Relaxed structures from a DFT study of the etch step (*Ge)SiF3 + HF(g) → *GeH + SiF4(g) (HF breaking the last Si-Ge back bond) on Ge(111), with one H on each top Ge atom

They can include metastable forms, forms that only their symmetry keeps from distorting, and reference structures, such as a clean host or a free molecule. Many lattices were held, and may come from another functional. Learned potentials proposed many of the starting structures, and made any amorphous part.

A slab (4 F, 54 Ge, 18 H and 1 Si atoms), relaxed in r2SCAN+rVV10 with the first 27 atoms held:
77
Lattice="11.9997 0 0 -5.9999 10.3921 0 0 0 27.5" pbc="T T F"
H 0 0 6
H 4 0 6
H 8 0 6
H -2 3.464 6
H 2 3.464 6
H 6 3.464 6
H -4 6.928 6
H 0 6.928 6
H 4 6.928 6
Ge 0 0 7.541
Ge 4 0 7.541
Ge 8 0 7.541
Ge -2 3.464 7.541
Ge 2 3.464 7.541
Ge 6 3.464 7.541
Ge -4 6.928 7.541
Ge 0 6.928 7.541
Ge 4 6.928 7.541
Ge 0 2.309 8.358
Ge 4 2.309 8.358
Ge 8 2.309 8.358
Ge -2 5.773 8.358
Ge 2 5.773 8.358
Ge 6 5.773 8.358
Ge -4 9.237 8.358
Ge 0 9.237 8.358
Ge 4 9.237 8.358
Ge -0.001 2.315 10.795
Ge 4.001 2.308 10.791
Ge 7.999 2.307 10.79
Ge -1.994 5.769 10.796
Ge 1.996 5.771 10.798
Ge 6.001 5.777 10.8
Ge -4.004 9.236 10.796
Ge 0.002 9.24 10.791
Ge 4.005 9.236 10.799
Ge 2.001 1.155 11.601
Ge 6.002 1.155 11.612
Ge 10 1.155 11.608
Ge 0.002 4.618 11.638
Ge 4.001 4.617 11.607
Ge 8.003 4.615 11.606
Ge -1.997 8.083 11.596
Ge 2.002 8.082 11.609
Ge 6.001 8.082 11.644
Ge 2.003 1.16 14.036
Ge 10 1.154 14.048
Ge 4 4.617 14.049
Ge 8.003 4.594 14.048
Ge -1.974 8.09 14.033
Ge 6.003 1.154 14.055
Ge 0.006 4.618 14.087
Ge 2.002 8.085 14.053
Ge 6.01 8.103 14.103
Ge 3.998 0.002 14.829
Ge 8.005 0.001 14.849
Ge -3.967 6.911 14.794
Ge 0.006 0.032 14.857
Ge -1.995 3.455 14.856
Ge 2.01 3.454 14.855
Ge 5.998 3.462 14.852
Ge 0.006 6.931 14.858
Ge 4.007 6.929 14.851
H 0.008 0.093 16.398
H 2.031 3.402 16.398
H 9.991 3.445 16.404
H 6.005 3.46 16.399
H -3.884 6.859 16.363
H -0.029 6.971 16.402
H -2.005 10.381 16.379
H 2.01 10.389 16.397
Si 3.701 6.708 17.179
H 6.949 7.616 17.205
F 2.327 5.926 17.365
F 6.227 8.135 17.498
F 4.785 5.8 17.89
F 3.52 8.055 17.98

A slab (4 F, 54 Ge, 18 H and 1 Si atoms), relaxed in r2SCAN+rVV10 with the first 27 atoms held:
77
Lattice="11.9997 0 0 -5.9999 10.3921 0 0 0 27.5" pbc="T T F"
H 0 0 6
H 4 0 6
H 8 0 6
H -2 3.464 6
H 2 3.464 6
H 6 3.464 6
H -4 6.928 6
H 0 6.928 6
H 4 6.928 6
Ge 0 0 7.541
Ge 4 0 7.541
Ge 8 0 7.541
Ge -2 3.464 7.541
Ge 2 3.464 7.541
Ge 6 3.464 7.541
Ge -4 6.928 7.541
Ge 0 6.928 7.541
Ge 4 6.928 7.541
Ge 0 2.309 8.358
Ge 4 2.309 8.358
Ge 8 2.309 8.358
Ge -2 5.773 8.358
Ge 2 5.773 8.358
Ge 6 5.773 8.358
Ge -4 9.237 8.358
Ge 0 9.237 8.358
Ge 4 9.237 8.358
Ge 0.002 2.308 10.796
Ge 4.003 2.309 10.797
Ge 8.004 2.308 10.793
Ge -1.996 5.768 10.796
Ge 2.001 5.765 10.798
Ge 6.002 5.767 10.797
Ge -3.995 9.236 10.794
Ge 0.002 9.236 10.792
Ge 4.004 9.236 10.794
Ge 2.004 1.152 11.611
Ge 6.005 1.152 11.609
Ge 10.004 1.152 11.612
Ge 0.002 4.614 11.624
Ge 4.003 4.616 11.627
Ge 8.005 4.614 11.616
Ge -1.993 8.078 11.609
Ge 2.004 8.077 11.602
Ge 6.006 8.077 11.609
Ge 2.003 8.077 14.043
Ge 2.009 1.146 14.053
Ge 6.006 1.146 14.05
Ge 10.005 1.149 14.055
Ge 0.003 4.607 14.068
Ge 4.006 4.607 14.077
Ge 8.008 4.613 14.06
Ge -1.991 8.08 14.051
Ge 6.012 8.073 14.052
Ge 6.014 3.449 14.847
Ge -3.984 6.923 14.844
Ge 0.01 6.92 14.84
Ge 4.005 6.93 14.821
Ge -5.993 10.383 14.834
Ge -1.99 10.387 14.842
Ge 2.007 10.382 14.837
Ge 2.004 3.449 14.851
Ge 10.004 3.454 14.854
H 4.012 0.001 16.392
H 1.989 3.431 16.398
H 6.029 3.418 16.397
H 9.998 3.45 16.404
H -3.97 6.936 16.39
H 0.018 6.933 16.391
H 3.985 6.971 16.364
H -5.989 10.379 16.385
H 2.011 10.368 16.387
F 3.82 4.666 17.96
F 6.039 5.936 17.954
Si 4.773 5.579 18.798
F 4.025 6.885 19.211
F 5.217 4.81 20.083

A slab (4 F, 54 Ge, 18 H and 1 Si atoms), relaxed in r2SCAN+rVV10 with the first 27 atoms held:
77
Lattice="11.9997 0 0 -5.9999 10.3921 0 0 0 27.5" pbc="T T F"
H 0 0 6
H 4 0 6
H 8 0 6
H -2 3.464 6
H 2 3.464 6
H 6 3.464 6
H -4 6.928 6
H 0 6.928 6
H 4 6.928 6
Ge 0 0 7.541
Ge 4 0 7.541
Ge 8 0 7.541
Ge -2 3.464 7.541
Ge 2 3.464 7.541
Ge 6 3.464 7.541
Ge -4 6.928 7.541
Ge 0 6.928 7.541
Ge 4 6.928 7.541
Ge 0 2.309 8.358
Ge 4 2.309 8.358
Ge 8 2.309 8.358
Ge -2 5.773 8.358
Ge 2 5.773 8.358
Ge 6 5.773 8.358
Ge -4 9.237 8.358
Ge 0 9.237 8.358
Ge 4 9.237 8.358
Ge 0.005 2.305 10.787
Ge 4.004 2.306 10.798
Ge 7.997 2.307 10.796
Ge -2.001 5.775 10.795
Ge 2 5.774 10.793
Ge 6.001 5.773 10.795
Ge -3.991 9.237 10.798
Ge -0.005 9.243 10.798
Ge 4.003 9.237 10.793
Ge 2.004 1.154 11.617
Ge 6.003 1.154 11.637
Ge 10.004 1.155 11.599
Ge 0.001 4.613 11.597
Ge 4.001 4.616 11.61
Ge 8.001 4.616 11.611
Ge -1.995 8.08 11.633
Ge 1.998 8.085 11.603
Ge 6.006 8.082 11.61
Ge 10.007 1.155 14.035
Ge 0.002 4.607 14.031
Ge 1.98 8.093 14.045
Ge 2.01 1.148 14.059
Ge 6.001 1.153 14.086
Ge 3.999 4.599 14.055
Ge 8.001 4.618 14.052
Ge -1.995 8.084 14.083
Ge 6.016 8.092 14.056
Ge 0.002 0.008 14.848
Ge 8.022 0.009 14.844
Ge -1.995 3.46 14.828
Ge 1.993 3.457 14.846
Ge 0.002 6.901 14.84
Ge 3.995 6.93 14.791
Ge 6.008 3.467 14.86
Ge -3.996 6.92 14.856
Ge -1.997 10.39 14.873
H 3.978 0.011 16.417
H 8.096 0.03 16.388
H 11.992 0.005 16.396
H -1.982 3.455 16.377
H 1.99 3.468 16.394
H 6.008 3.486 16.408
H 0.02 6.827 16.384
H 7.989 6.909 16.405
Si 3.918 6.976 17.149
F 0.203 9.12 17.62
F 2.608 7.726 17.695
H 1 8.651 17.713
F 3.869 5.538 17.807
F 5.132 7.745 17.807

A slab (4 F, 54 Ge, 18 H and 1 Si atoms), relaxed in r2SCAN+rVV10 with the first 27 atoms held:
77
Lattice="11.9997 0 0 -5.9999 10.3921 0 0 0 27.5" pbc="T T F"
H 0 0 6
H 4 0 6
H 8 0 6
H -2 3.464 6
H 2 3.464 6
H 6 3.464 6
H -4 6.928 6
H 0 6.928 6
H 4 6.928 6
Ge 0 0 7.541
Ge 4 0 7.541
Ge 8 0 7.541
Ge -2 3.464 7.541
Ge 2 3.464 7.541
Ge 6 3.464 7.541
Ge -4 6.928 7.541
Ge 0 6.928 7.541
Ge 4 6.928 7.541
Ge 0 2.309 8.358
Ge 4 2.309 8.358
Ge 8 2.309 8.358
Ge -2 5.773 8.358
Ge 2 5.773 8.358
Ge 6 5.773 8.358
Ge -4 9.237 8.358
Ge 0 9.237 8.358
Ge 4 9.237 8.358
Ge 0.002 2.311 10.796
Ge 4.001 2.313 10.798
Ge 8.002 2.307 10.795
Ge -2 5.77 10.788
Ge 2.002 5.776 10.795
Ge 6.001 5.773 10.795
Ge -4 9.245 10.794
Ge 0 9.244 10.794
Ge 4.002 9.242 10.795
Ge 2.003 1.16 11.624
Ge 6.002 1.158 11.623
Ge 10.004 1.155 11.623
Ge 0.002 4.621 11.608
Ge 4.002 4.619 11.619
Ge 8.003 4.617 11.606
Ge -1.998 8.079 11.597
Ge 2.001 8.086 11.604
Ge 6.004 8.083 11.606
Ge 0.003 4.612 14.047
Ge 8.004 4.613 14.045
Ge -1.992 8.055 14.036
Ge 1.997 8.085 14.046
Ge 6.016 8.087 14.046
Ge 1.996 1.162 14.07
Ge 6.016 1.162 14.07
Ge 10.004 1.155 14.069
Ge 4.003 4.6 14.064
Ge -1.996 3.467 14.847
Ge -3.993 6.916 14.841
Ge 0.01 6.916 14.843
Ge 4.008 6.924 14.805
Ge -1.992 10.369 14.793
Ge 1.994 3.469 14.864
Ge 6.016 3.47 14.865
Ge -5.997 10.389 14.858
Ge 2.01 10.386 14.858
H -1.993 3.476 16.395
H 1.961 3.487 16.406
H 6.056 3.489 16.406
H -3.985 6.923 16.389
H 0.003 6.926 16.391
H -1.989 10.284 16.36
H -5.988 10.376 16.406
H 2.006 10.372 16.406
H 4.016 1.314 17.173
Si 4.017 6.937 17.156
F 4.016 2.187 17.503
F 5.276 6.182 17.747
F 4.054 8.411 17.735
F 2.727 6.245 17.758

A slab (4 F, 54 Ge, 18 H and 1 Si atoms), relaxed in r2SCAN+rVV10 with the first 27 atoms held:
77
Lattice="11.9997 0 0 -5.9999 10.3921 0 0 0 27.5" pbc="T T F"
H 0 0 6
H 4 0 6
H 8 0 6
H -2 3.464 6
H 2 3.464 6
H 6 3.464 6
H -4 6.928 6
H 0 6.928 6
H 4 6.928 6
Ge 0 0 7.541
Ge 4 0 7.541
Ge 8 0 7.541
Ge -2 3.464 7.541
Ge 2 3.464 7.541
Ge 6 3.464 7.541
Ge -4 6.928 7.541
Ge 0 6.928 7.541
Ge 4 6.928 7.541
Ge 0 2.309 8.358
Ge 4 2.309 8.358
Ge 8 2.309 8.358
Ge -2 5.773 8.358
Ge 2 5.773 8.358
Ge 6 5.773 8.358
Ge -4 9.237 8.358
Ge 0 9.237 8.358
Ge 4 9.237 8.358
Ge 0.003 2.308 10.797
Ge 3.997 2.305 10.797
Ge 7.995 2.305 10.789
Ge -1.998 5.775 10.795
Ge 1.998 5.772 10.795
Ge 6.002 5.774 10.793
Ge -3.991 9.242 10.798
Ge -0.004 9.237 10.797
Ge 4.001 9.237 10.793
Ge 2.001 1.155 11.635
Ge 5.999 1.153 11.617
Ge 9.999 1.155 11.603
Ge 0.001 4.616 11.617
Ge 4.002 4.617 11.606
Ge 8.003 4.614 11.6
Ge -1.998 8.079 11.631
Ge 2.001 8.082 11.606
Ge 6.007 8.085 11.604
Ge 9.997 1.157 14.04
Ge 4.006 4.599 14.05
Ge 8.003 4.612 14.037
Ge 6.025 8.094 14.049
Ge 5.995 1.147 14.06
Ge 2.004 1.151 14.084
Ge 0.003 4.617 14.06
Ge -1.998 8.083 14.079
Ge 1.989 8.09 14.05
Ge 8.005 0.004 14.847
Ge 11.987 0.009 14.848
Ge -1.999 3.461 14.839
Ge 6.013 3.458 14.845
Ge 4.011 6.929 14.789
Ge 8.007 6.906 14.846
Ge 2.001 3.465 14.859
Ge 0.004 6.922 14.859
Ge -1.996 10.388 14.871
H 4.027 0.002 16.416
H 11.931 0.024 16.392
H 2.015 3.486 16.407
H 6.016 3.468 16.394
H 9.994 3.455 16.388
H 7.999 6.845 16.39
H 0.032 6.918 16.407
H 2.017 10.389 16.395
Si 4.069 6.954 17.147
F 5.38 7.685 17.715
F -4.25 9.086 17.728
F 4.097 5.509 17.79
F 2.854 7.73 17.797
H 6.951 8.615 17.792
